First-principles data

- HfTaNb2N4 (Pmm2): vdW-DF-C09 density of states within about 0.4 eV of the Fermi level 0.299 states/eV per atom
- Mo3ReS8 (Pmm2), substitutional I impurity at the S site (site 1 of 4), 1 in 16: r2SCAN+rVV10 (remark: doubtful) density of states within about 0.4 eV of the Fermi level 0.172 states/eV per atom
- SrGa2 (P6/mmm), Ba substituting for Sr, 1 in 8: r²SCAN density of states within about 0.4 eV of the Fermi level 0.384 states/eV per atom
- TaMoS3Te (P3m1), Br substituting for S (site 3 of 3), 1 in 12: r2SCAN+D3(BJ) density of states within about 0.4 eV of the Fermi level 0.258 states/eV per atom
- NiAs-type chromium monoantimonide: GGA-PBEsol density of states within about 0.4 eV of the Fermi level 0.549 states/eV per atom, spin polarisation near the Fermi level 36.76 %, largest spin moment on one atom 2.876 μB; vs measured: ordered moment = 2.8 μB (NiAs type, for Cr, neutron diffraction)
- LuTe2 (P4/nmm): GGA-PBE (remark: doubtful) density of states within about 0.4 eV of the Fermi level 0.140 states/eV per atom
- MoN (P63/mmc), O substituting for N, 25% O: BLYP density of states within about 0.4 eV of the Fermi level 0.595 states/eV per atom
- CaAu2Cd (Fm-3m), substitutional Zn impurity at the Au site, 1 in 16: GGA-PBEsol density of states within about 0.4 eV of the Fermi level 0.372 states/eV per atom
- TiAu4 (I4/m), substitutional vanadium impurity at the Ti site, 25% V: r²SCAN density of states within about 0.4 eV of the Fermi level 0.471 states/eV per atom, spin polarisation near the Fermi level 15.45 %, net spin moment of the cell 1.842 μB, largest spin moment on one atom 2.234 μB
- SnGe4 (C2/m), neutral interstitial H, 30-atom cell: r2SCAN+D3(BJ)-ATM (remark: doubtful) density of states within about 0.4 eV of the Fermi level 0.128 states/eV per atom
- AlCu (P4/mmm): LDA density of states within about 0.4 eV of the Fermi level 0.319 states/eV per atom
- TaMoN2 (P-3m1), substitutional C impurity at the N site, 25% C: MS2 density of states within about 0.4 eV of the Fermi level 0.314 states/eV per atom
- ZrTaN2 (P-6m2), substitutional Ti impurity at the Zr site, 1 in 9: GGA-PBEsol density of states within about 0.4 eV of the Fermi level 0.366 states/eV per atom
- fcc metallic silver: r²SCAN density of states within about 0.4 eV of the Fermi level 0.289 states/eV per atom
- Zr2CN (R-3m), B substituting for C, 1 in 7: GGA-PBE density of states within about 0.4 eV of the Fermi level 0.251 states/eV per atom
- TaSi3C4 (P3m1), substitutional Nb impurity at the Ta site, 1 in 4: GFN1-xTB (tight binding) density of states within about 0.4 eV of the Fermi level 0.333 states/eV per atom
- In2AsSb (R-3m), neutral As vacancy, 28-atom cell: GGA-PBE density of states within about 0.4 eV of the Fermi level 0.469 states/eV per atom
- IrPdSi2 (Pmm2), substitutional Ga impurity at the Si site (site 4 of 6), 16.7% Ga: r²SCAN density of states within about 0.4 eV of the Fermi level 0.287 states/eV per atom
- Sn4S5Te3 (Cm): revTPSS density of states within about 0.4 eV of the Fermi level 0.189 states/eV per atom
- AuSn2 (Pbca), neutral Sn-on-Au antisite defect, 24-atom cell: PW91 density of states within about 0.4 eV of the Fermi level 0.372 states/eV per atom
- GeSi7 (R3), neutral Si vacancy (site 1 of 3), 32-atom cell: GFN1-xTB (tight binding) density of states within about 0.4 eV of the Fermi level 0.290 states/eV per atom
- PtAs (P63/mmc): GGA-PBE density of states within about 0.4 eV of the Fermi level 0.513 states/eV per atom
- TiHf2NbO8 (C2/m): LDA density of states within about 0.4 eV of the Fermi level 0.344 states/eV per atom
- Hf4ZrN5 (Immm), substitutional O impurity at the N site (site 3 of 3), 20% O: GGA-PBE density of states within about 0.4 eV of the Fermi level 0.353 states/eV per atom